Simulation summary

Task: estimate the hybrid DFT (HSE06) result for AgCuInGaTe₄ (space group I4̄).
Answer: computed minimum direct band gap 1.09 eV, computed band gap in the presence of spin-orbit coupling 0.86 eV, density 5.86 g cm⁻³ and energy relative to competing phases 6 meV/atom

Q: What does DFT (r2SCAN) give for the (101̄2) face of chromium arsenide (space group P6₃/mmc)?
A: The work function is 4.62 eV.